Within r²SCAN+D4, trigonal La₂H₂Cl₃I (P3m1) is found to have a theoretical widest gap near the Fermi level of 3.572 eV and a theoretical gap between filled and empty levels of 3.572 eV.

Within DFT-HSE06, the (110) surface plane of β-PbO₂ (P4₂/mnm) (14.1 Å thick) is found to have a theoretical smallest direct gap of 0.716 eV.

Within DFT-r2SCAN, a (110) slab of VIrCuGa (slab thickness of about 10 Å) is found to have a work function of 4.66 eV.

Within SCAN+rVV10, the (101) surface plane of tetragonal IrPtSn₄ (P4/mmm) (7.4 Å thick) (remark: doubtful: it includes the strain energy of another functional's geometry) is found to have a surface energy of 0.88 J/m2.

Within DFT-HSE06, MnBiO4 (Cmmm) is found to have a theoretical band gap of 0.00 eV.

Within DFT-HSE06, a neutral Si-on-Ir antisite in tetragonal ThIrSi₃ (I4mm) (25-atom supercell, elemental reference states) (remark: doubtful: it includes the strain energy of another functional's geometry) is found to have a defect formation energy of 4.81 eV.

The (112̄0) surface plane of rhombohedral La₂RuSi (R3m) (4.2 Å thick) was studied in DFT-HSE06, where its work function equals 3.33 eV.

A P dopant on a Se site (site 2 of 4) in trigonal In₅Ga₃Te₄Se₄ (P3m1) (substitution level 1/12) was studied in r²SCAN+D3(BJ)-ATM (remark: doubtful: the moment doesn't fit the electron count, so bands are partly filled on this k-mesh), where its net spin moment of the cell equals 0.556 μB and its largest spin moment on one atom equals 0.138 μB.

Within DFT-HSE06, Hf3N4 (Pnma) is found to have a theoretical band gap of 1.94 eV. When Hf3N4 (cubic Th3P4 type, I-43d) is measured, the band gap is 1.8 eV (nearly direct; spectroscopy combined with theory, soft X-ray spectroscopy).

Within MACE-MPA-0 (machine-learned potential), a Zr dopant on a Ti site (13-fold site) in tetragonal Ti₄In₂C (I4₁/amd) (substitution level 1/16) is found to have a substitution energy of -0.20 eV.

The (001) surface plane of triclinic Sn₂HgBi₂ (P1̄) (11.5 Å thick) was studied in DFT-r2SCAN, where its surface energy equals 0.40 J/m2.

A neutral Y monovacancy (site 1 of 2) in tetragonal Y₂VAsO₈ (I4̄m2) (36-atom supercell, elemental reference states) was studied in DFT-r2SCAN, where its defect formation energy equals 16.89 eV.

A (10-10) film of PrCd2 (about 9 Å thick, with In for the outermost Cd) was studied in MGGAC, where its work function equals 4.49 eV.

Within r²SCAN+SOC, the (112̄0) surface plane of rhombohedral Ti₃TaC₂N₂ (R3̄m) (7.6 Å thick) is found to have a density of states within about 0.2 eV of the Fermi level of 0.396 states/eV per atom.

Within vdW-DF-cx, InAlNSb (P3m1) (remark: doubtful) is found to have a mean Fermi velocity of 3.915 10⁵ m/s.

A neutral Ir vacancy in IrPt3Ge4 (Pm) (32-atom cell) was studied in DFT-r2SCAN, where its mean outward shift of the defect site's first shell of neighbours equals -0.063 Å and its largest shift of a host atom equals 0.164 Å.

The (0001) surface of CaIrO3 (R-3) (9.7 Å film) was studied in DFT-PBEsol, where its surface energy equals 0.58 J/m2.

Within PET-OMat-S (machine-learned potential), a neutral Pd vacancy (next to 2 Se and 4 Te) in Pd2Te3Se (P21) (24-atom cell, from the pure elements) (remark: doubtful: it includes the strain energy of another functional's geometry) is found to have a defect formation energy of 0.83 eV.

Within vdW-DF-cx, a S dopant on a Se site in tetragonal Mg₂CuGaSe₄ (I4̄2m) (substitution level 1/20) is found to have a theoretical widest gap near the Fermi level of 1.190 eV and a theoretical gap between filled and empty levels of 1.190 eV.

Within rMS-RPBEl, Sn2Ge3Se2Te3 (R3m) (remark: doubtful: it includes the strain energy of another functional's geometry) is found to have an energy of formation of -0.15 eV/atom.

Within optB88-vdW, a neutral H interstitial in trigonal Ca₂MgCu₂ (P3̄m1) (30-atom supercell, elemental reference states) (remark: doubtful: it includes the strain energy of another functional's geometry) is found to have a defect formation energy of -0.56 eV.

Within DFT-HSE06, a Hg dopant on a Ga site (site 2 of 3) in monoclinic Ga₃Al₅As₇Sb (Cm) (substitution level 1/6) is found to have a substitution energy of 1.90 eV.

The (001) surface plane of LiInSi₂O₆ pyroxene (10.1 Å thick) was studied in vdW-DF-C09 (remark: doubtful: it includes the strain energy of another functional's geometry), where its surface energy equals 1.60 J/m2.

Within DFT-r2SCAN, the (100) surface plane of orthorhombic HgZn₄STe₄ (Imm2) (8.5 Å thick) is found to have a theoretical smallest direct gap of 1.957 eV.

Within DFT (LDA), monoclinic PbMnBr₄ (P2/m) (remark: doubtful) is found to have a hole mass (harmonic mean over directions) of 1.522 m_e.

Within DFT-HSE06, the (112̄0) surface plane of hexagonal Nb₄CuGaC₂ (P6̄m2) (4.7 Å thick) (remark: doubtful: it includes the strain energy of another functional's geometry) is found to have a surface energy of 2.58 J/m2.

monoclinic Al₅NAs₃Sb (Cm) was studied in DFT-r2SCAN, where its volume equals 20.8 Å³/atom.

Within DFT-PBEsol, a neutral Ir monovacancy in orthorhombic Mg₂Ir₂Al (Immm) (30-atom supercell) is found to have a density of states within about 0.4 eV of the Fermi level of 0.399 states/eV per atom.

Within DFT-HSE06, the (001) surface plane of orthorhombic YPdGa (Pnma) (7.5 Å thick) (remark: doubtful: it includes the strain energy of another functional's geometry) is found to have a surface energy of 1.55 J/m2.

Within DFT-r2SCAN, a Cu dopant on a Rh site in trigonal MnRhP (P31m) (substitution level 1/9) is found to have a substitution energy of 1.43 eV.

The (001) surface of HfAs (Cmcm) (10.9 Å film) was studied in HISS, where its theoretical band gap equals 0.00 eV.

tetragonal SrMnPdAs₂ (I4̄m2) was studied in optB86b-vdW, where its density of states within about 0.2 eV of the Fermi level equals 0.546 states/eV per atom, its spin polarisation near the Fermi level equals 14.53 % and its largest spin moment on one atom equals 3.231 μB.